{"formula": "aqueous half-reaction [Sn(OH)(H2O)5]³⁺ + 2 e⁻ ⇌ [Sn(OH)(H2O)3]⁺ + 2 H2O", "xc": "ωB97M-V/C-PCM//B3LYP-D4 with no outer waters and a literature proton hydration energy", "remark": "the same calculation in ωB97M-V/SMD missed its lab check", "standard reduction potential vs SHE [V]": 1.49}
{"formula": "the aqueous half-reaction [CrF4(H2O)2]⁻ + e⁻ ⇌ [CrF4]²⁻ + 2 H2O", "xc": "PBE0-D3(BJ)/SMD//B3LYP-D4 with no outer waters and a literature proton hydration energy", "remark": "the same calculation in ωB97M-V/SMD missed its lab check; the method's mean absolute error on like measurements is 0.38 V", "standard reduction potential vs SHE [V]": -1.15}
{"formula": "aqueous half-reaction [CuF(H2O)5]⁺ + e⁻ ⇌ [CuF(H2O)3] + 2 H2O", "xc": "PBE0-D3(BJ)/SMD//B3LYP-D4 with 12 explicit outer waters", "remark": "the method's mean absolute error on like measurements is 0.19 V", "standard reduction potential vs SHE [V]": 0.20}
{"formula": "the aqueous half-reaction [Mo(OH)3(H2O)3]⁺ + e⁻ ⇌ [Mo(OH)3(H2O)3]", "xc": "r2SCAN-D4/SMD//B3LYP-D4 with no outer waters and a literature proton hydration energy", "remark": "the same calculation in ωB97M-V/SMD missed its lab check; the method's mean absolute error on like measurements is 0.26 V", "standard reduction potential vs SHE [V]": -0.96}
{"formula": "aqueous half-reaction [MoOCl(OH)2(H2O)2] + e⁻ ⇌ [MoCl(OH)4(H2O)]⁻", "xc": "ωB97M-V/SMD//B3LYP-D4 with 12 explicit outer waters", "remark": "the method's mean absolute error on like measurements is 0.19 V", "standard reduction potential vs SHE [V]": -0.36}
{"formula": "aqueous half-reaction [MoOCl(OH)2(H2O)2] + H⁺ + e⁻ ⇌ [MoCl(OH)3(H2O)2]", "xc": "LC-ωPBE-D3(BJ)/SMD//B3LYP-D4 with no outer waters", "remark": "the same calculation in ωB97M-V/SMD missed its lab check; the method's mean absolute error on like measurements is 0.44 V", "standard reduction potential vs SHE [V]": -0.03}
{"formula": "aqueous half-reaction [CeCl(H2O)7]³⁺ + e⁻ ⇌ [CeCl(H2O)7]²⁺", "xc": "ωB97M-V/SMD//B3LYP-D4 with no outer waters and a literature proton hydration energy", "remark": "this method missed its lab check; the method's mean absolute error on like measurements is 0.49 V", "standard reduction potential vs SHE [V]": 2.68}
{"formula": "aqueous half-reaction [VO2F2]⁻ + H2O + H⁺ + e⁻ ⇌ [VOF2(OH)(H2O)]⁻", "xc": "ωB97M-V/C-PCM//B3LYP-D4 with no outer waters", "remark": "the same calculation in ωB97M-V/SMD missed its lab check", "standard reduction potential vs SHE [V]": 0.60}
{"formula": "aqueous half-reaction [Cu(OH)3(H2O)2]⁻ + H⁺ + e⁻ ⇌ [Cu(OH)2]⁻ + 3 H2O", "xc": "PBE0-D3(BJ)/SMD//B3LYP-D4 with 12 explicit outer waters", "remark": "the method's mean absolute error on like measurements is 0.19 V", "standard reduction potential vs SHE [V]": 0.59}
{"formula": "the aqueous half-reaction [MoOF2(OH)(H2O)2] + e⁻ ⇌ [MoF2(OH)3(H2O)]⁻", "xc": "ωB97M-V/C-PCM//B3LYP-D4 with no outer waters and a literature proton hydration energy", "remark": "the same calculation in ωB97M-V/SMD missed its lab check; a structure keeps a stray imaginary mode", "standard reduction potential vs SHE [V]": -0.28}
{"formula": "aqueous half-reaction [RuO(H2O)5]²⁺ + e⁻ ⇌ [Ru(OH)2(H2O)4]⁺", "xc": "r2SCAN-D4/SMD//B3LYP-D4 with 12 explicit outer waters", "remark": "the method's mean absolute error on like measurements is 0.30 V", "standard reduction potential vs SHE [V]": 0.62}
{"formula": "the aqueous half-reaction [Fe(OH)3(H2O)3] + H⁺ + e⁻ ⇌ [Fe(OH)2(H2O)3] + H2O", "xc": "PBE0-D3(BJ)/SMD//B3LYP-D4 with no outer waters", "remark": "the same calculation in ωB97M-V/SMD missed its lab check; the method's mean absolute error on like measurements is 0.38 V", "standard reduction potential vs SHE [V]": 0.66}